Crystal  System  Method  Remark  Result
amorphous HfO₂ with 6.7 OH/nm²  reaction [C4H9S]* + Hf(OtBu)4 → OtBu* + [C4H9S]Hf(OtBu)3 (Hf(OtBu)4 = tetrakis(tert-butoxo)hafnium) at a full inhibitor layer of butanethiol (bound by BuSH + OH* → C4H9S* + H2O; 3.3 per nm²), less one molecule per cell,, surface cell area 1.19 nm², p = 10 Pa  transition-state theory on r2SCAN+rVV10  not checked against measurements; crowded by its periodic images; in the adsorbed product the ligand only bridges to the surface; no saddle was found; one patch of a glass that a learned potential made; the products lie above the transition state; with estimated vibrations  log10 of the net rate per site in s⁻¹ at 150 °C, for this reaction in the absence of competing ones -12.9; log10 of the net rate per site in s⁻¹ at 250 °C, for this reaction in the absence of competing ones -10.1; log10 of the net rate per site in s⁻¹ at 350 °C, for this reaction in the absence of competing ones -8.2
Ru(0001) (clean surface)  reaction C6H15O3Si* + H2O → Si(nPr)(OMe)3 + OH* at a full inhibitor layer of trimethoxy(propyl)silane (bound by Si(nPr)(OMe)3 → SiC6H15O3* + ½ H2; 1.9 per nm²), surface cell area 1.57 nm², p = 10 Pa  transition-state theory on r2SCAN+rVV10  this method missed its lab check on layers' densities and losses; the loss may only thin the layer  log10 of the net rate per site in s⁻¹ at 150 °C, for this reaction in the absence of competing ones -5.7; log10 of the net rate per site in s⁻¹ at 250 °C, for this reaction in the absence of competing ones -4.5; log10 of the net rate per site in s⁻¹ at 350 °C, for this reaction in the absence of competing ones -3.8; log10 of the net rate per site in s⁻¹ at 450 °C, for this reaction in the absence of competing ones -3.2
pristine (100) surface of TiN  reaction [C2H5O]* + Ru(EtCp)2 → EtCp* + [C2H5O]Ru(EtCp) (Ru(EtCp)2 = bis(ethylcyclopentadienyl)ruthenium) at a full inhibitor layer of ethanol (bound by EtOH → C2H5O* + ½ H2; 6.7 per nm²), surface cell area 1.78 nm², p = 10 Pa  transition-state theory on rev-vdW-DF2//r2SCAN+rVV10  not checked against measurements; from a constrained structure, not a true saddle; the final products' energy is unknown; with estimated vibrations  log10 of the net rate per site in s⁻¹ at 150 °C, for this reaction in the absence of competing ones -100.1; log10 of the net rate per site in s⁻¹ at 250 °C, for this reaction in the absence of competing ones -81.2; log10 of the net rate per site in s⁻¹ at 350 °C, for this reaction in the absence of competing ones -68.3
bare Mo(110)  reaction Mo(PhEt)2 → Mo(PhEt)* + PhEt* (Mo(PhEt)2 = bis(ethylbenzene)molybdenum) at a full inhibitor layer of butylphosphonic acid (bound by BuPO3H2 → PC4H10O3* + ½ H2; 5.9 per nm²), 1.54 nm² cell, gas at 10 Pa  transition-state theory on r2SCAN+rVV10  not checked against measurements; a structure isn't fully relaxed; a surface atom is drawn up, over an unknown barrier; from a constrained structure, not a true saddle; its electronic state is in doubt; the final products' energy is unknown; with estimated vibrations  log10 of the net rate per site in s⁻¹ at 150 °C, for this reaction in the absence of competing ones -100.9; log10 of the net rate per site in s⁻¹ at 250 °C, for this reaction in the absence of competing ones -81.8; log10 of the net rate per site in s⁻¹ at 350 °C, for this reaction in the absence of competing ones -68.8
amorphous SiO₂ with 4.1 OH/nm²  reaction O-H* + Hf(OtBu)4 → O-Hf(OtBu)3* + tBuOH (Hf(OtBu)4 = tetrakis(tert-butoxo)hafnium) at a full inhibitor layer of bis(dimethylamino)dimethylsilane (bound by SiMe2(NMe2)2 + H* → SiC4H12N* + C2H7N; 2.1 per nm²), less one molecule per cell,, surface cell area 1.45 nm², p = 10 Pa  transition-state theory on optB88-vdW//r2SCAN+rVV10  not checked against measurements; crowded by its periodic images; one patch of a glass that a learned potential made; the reference layer relaxed to a lower form; the slab has a lower form; with estimated vibrations  log10 of the net rate per site in s⁻¹ at 150 °C, for this reaction in the absence of competing ones 4.0; log10 of the net rate per site in s⁻¹ at 250 °C, for this reaction in the absence of competing ones 3.2; log10 of the net rate per site in s⁻¹ at 350 °C, for this reaction in the absence of competing ones 1.9
amorphous Si₃N₄ surface with 4.3 NH₂ nm⁻² and 4.3 NH nm⁻²  reaction AlH3(NMe3) → AlH3* + NMe3 (AlH3(NMe3) = trihydrido(trimethylamine)aluminium), surface cell area 1.16 nm², p = 10 Pa  transition-state theory on HSE06-D3(BJ)//r2SCAN+rVV10  r2SCAN+rVV10 missed its lab check on sticking probabilities; its edge-sharing tetrahedra may be unusually reactive; one patch of a glass that a learned potential made; the saddle may be that of another motion; the slab has a lower form  log10 of the net rate per site in s⁻¹ at 150 °C, for this reaction in the absence of competing ones 4.4; log10 of the net rate per site in s⁻¹ at 250 °C, for this reaction in the absence of competing ones 4.4; log10 of the net rate per site in s⁻¹ at 350 °C, for this reaction in the absence of competing ones 4.3; log10 of the net rate per site in s⁻¹ at 450 °C, for this reaction in the absence of competing ones 4.3
amorphous Al2O3 with 7.2 OH per nm²  reaction O-H* + MoO2Cl2 → O-MoO2Cl* + HCl at a full inhibitor layer of isopropanol (bound by iPrOH + OH* → C3H7O* + H2O; 3.6 per nm²), 1.11 nm² cell, gas at 10 Pa  transition-state theory on HSE06-D3(BJ)//r2SCAN+rVV10  not checked against measurements; one patch of a glass that a learned potential made; the slab has a lower form; with estimated vibrations  log10 of the net rate per site in s⁻¹ at 250 °C, for this reaction in the absence of competing ones -1.9; log10 of the net rate per site in s⁻¹ at 400 °C, for this reaction in the absence of competing ones -1.8; log10 of the net rate per site in s⁻¹ at 550 °C, for this reaction in the absence of competing ones -1.7
amorphous Ta2O5 with 4.7 OH per nm²  reaction O-H* + MoCl5 → O-MoCl4* + HCl at a full inhibitor layer of butanethiol (bound by BuSH + OH* → C4H9S* + H2O; 3.1 per nm²), 1.27 nm² cell, gas at 10 Pa  transition-state theory on rev-vdW-DF2//r2SCAN+rVV10  not checked against measurements; from a constrained structure, not a true saddle; one patch of a glass that a learned potential made; other bonds change too; the reference layer relaxed to a lower form; the slab has a lower form; with estimated vibrations  log10 of the net rate per site in s⁻¹ at 250 °C, for this reaction in the absence of competing ones -1.7; log10 of the net rate per site in s⁻¹ at 400 °C, for this reaction in the absence of competing ones -1.4; log10 of the net rate per site in s⁻¹ at 550 °C, for this reaction in the absence of competing ones -1.1
amorphous TiO₂ with 4.1 OH/nm²  reaction O-H* + Ru(C6H6)(chd) → O-Ru(chd)(C6H6·H)* (Ru(C6H6)(chd) = (benzene)(1,3-cyclohexadiene)ruthenium), surface cell area 1.46 nm², p = 10 Pa  transition-state theory on rev-vdW-DF2//r2SCAN+rVV10  this method missed its lab check on sticking probabilities; a lower path may exist; one patch of a glass that a learned potential made; the product can fall back, so it assumes a further step that takes 1 s; with estimated vibrations  log10 of the net rate per site in s⁻¹ at 150 °C, for this reaction in the absence of competing ones -7.3; log10 of the net rate per site in s⁻¹ at 250 °C, for this reaction in the absence of competing ones -8.8; log10 of the net rate per site in s⁻¹ at 350 °C, for this reaction in the absence of competing ones -9.9; log10 of the net rate per site in s⁻¹ at 450 °C, for this reaction in the absence of competing ones -10.7
Cu(111) (clean surface)  reaction HfCl4 → HfCl3* + Cl* at a full inhibitor layer of ethanol (bound by EtOH → C2H5O* + ½ H2; 4.7 per nm²), surface cell area 1.48 nm², p = 10 Pa  transition-state theory on rev-vdW-DF2//r2SCAN+rVV10  not checked against measurements; from a constrained structure, not a true saddle; includes a rearrangement of the surface; the inhibitors move aside, over an unknown barrier; the top may be a constrained point on the way into the layer; with estimated vibrations  log10 of the net rate per site in s⁻¹ at 150 °C, for this reaction in the absence of competing ones -2.3; log10 of the net rate per site in s⁻¹ at 250 °C, for this reaction in the absence of competing ones -1.6; log10 of the net rate per site in s⁻¹ at 350 °C, for this reaction in the absence of competing ones -1.1
hydroxylated m-ZrO₂(1̄11) slab carrying 4.5 bridging OH per nm²  reaction O-H* + Ru(EtCp)2 → O-Ru(EtCp)* + EtCpH (Ru(EtCp)2 = bis(ethylcyclopentadienyl)ruthenium) at a full inhibitor layer of butanal (bound by butanal + H* → C4H9O*; 3.0 per nm²), less one molecule per cell,, surface cell area 1.33 nm², p = 10 Pa  transition-state theory on optB88-vdW//r2SCAN+rVV10  not checked against measurements; an unconfirmed saddle; the separated products may be too high; with estimated vibrations  log10 of the net rate per site in s⁻¹ at 150 °C, for this reaction in the absence of competing ones -14.3; log10 of the net rate per site in s⁻¹ at 250 °C, for this reaction in the absence of competing ones -11.2; log10 of the net rate per site in s⁻¹ at 350 °C, for this reaction in the absence of competing ones -9.7
W(110) (clean surface)  reaction Ru(EtCp)(dmpd) → Ru(dmpd)* + EtCp* (Ru(EtCp)(dmpd) = (2,4-dimethylpentadienyl)(ethylcyclopentadienyl)ruthenium), surface cell area 1.13 nm², p = 10 Pa  transition-state theory on rev-vdW-DF2//r2SCAN+rVV10  this method missed its lab check on sticking probabilities; a higher saddle may lie on the way; crowded by its periodic images; the adsorbed molecule has a nearly broken bond; the saddle may be that of another motion  log10 of the net rate per site in s⁻¹ at 150 °C, for this reaction in the absence of competing ones 1.8; log10 of the net rate per site in s⁻¹ at 250 °C, for this reaction in the absence of competing ones 3.9; log10 of the net rate per site in s⁻¹ at 350 °C, for this reaction in the absence of competing ones 4.0; log10 of the net rate per site in s⁻¹ at 450 °C, for this reaction in the absence of competing ones 3.8